- ordered Hf0.5Ti0.5GeO4 (space group Cm), neutral interstitial germanium, 36-atom supercell, referenced to the pure elements: r²SCAN+rVV10 formation enthalpy 4.06 eV
- Mg2ZnNiO4 (space group Pm): AM05+U net spin moment 0.25 μB/atom
- BaPtSi3 (100) surface (space group I4mm), film thickness 4.4 Å: r2SCAN D(E) averaged from about 0.2 eV below to about 0.2 eV above EF 0.508 states/eV per atom
- CdHg3As8 (space group C222): r2SCAN D_calc 7.008 g/cm³, average nearest-neighbor distance 2.540 angstrom, a-axis lattice constant 11.41 angstrom, length of lattice vector b 11.43 angstrom, unit-cell parameter c 4.776 angstrom, average nearest-neighbor distance around Cd (CN = 4) 2.739 angstrom
- Co3Ni2Al5, (101)-oriented film, roughly 11 Å in thickness, a {510} face of the cubic parent, outermost aluminum substituted with silicon: PBEsol average nearest-neighbor distance 2.397 angstrom, vertical distance between the top and bottom atoms 10.31 angstrom, distance from a substituted site to the nearest host atom in the film 2.231 angstrom
- Ti2TaMn (space group P4/mmm): PBEsol E_form -0.12 eV atom⁻¹
- LaSc2Ga4 (100) surface (space group Immm), film thickness 6.1 Å: HSE06 D(E) averaged from about 0.2 eV below to about 0.2 eV above EF 0.602 states/eV per atom
- Sn2Si4C3Ge3 (space group P1), neutral Si vacancy (site 4 of 4), 24-atom cell, from the pure elements: vdW-DF2 (remark: doubtful: it includes the strain energy of another functional's geometry) formation enthalpy -1.54 eV
- GeSiCSn (space group Pmm2): HSE06 D(E) averaged from about 0.4 eV below to about 0.4 eV above EF 0.079 states/eV per atom
- NbV2C (010) surface (space group Cmcm), film thickness 8.8 Å: r2SCAN average nearest-neighbor distance 2.243 angstrom, slab thickness between the outermost nuclei 7.773 angstrom, minimum nearest-neighbour distance 2.184 angstrom
- La8Sn5Te (space group I-4), neutral antisite tin on the lanthanum sublattice (site 1 of 2), 28-atom supercell, referenced to the pure elements: PBEsol formation enthalpy 1.09 eV
- TaFePt14 (space group P4/mmm), neutral Pt vacancy (site 1 of 5), 32-atom cell: PBEsol+DMFT largest lasting magnetic moment of any d shell in the paramagnetic regime 2.955 μ_B, max. instantaneous d moment 3.079 μ_B
- NbRuNiAl (space group I-4m2), neutral antisite ruthenium on the niobium sublattice, 32-atom supercell, referenced to the pure elements: r2SCAN formation enthalpy 0.85 eV
- BaAs3 (space group P21/c), (110) surface, 9.9 Å film: HSEsol (remark: doubtful: it includes the strain energy of another functional's geometry) γ_surf 0.47 J m⁻²
- Cu2Al3 (space group P-3m1), arsenic substitutional on copper, substituted fraction x = 1/12: r2SCAN D(E) averaged from about 0.4 eV below to about 0.4 eV above EF 0.252 states/eV per atom
- CaIr2Sn2 (110) surface (space group P4/nmm), film thickness 8.7 Å: HISS+SOC computed E_gap 0.00 eV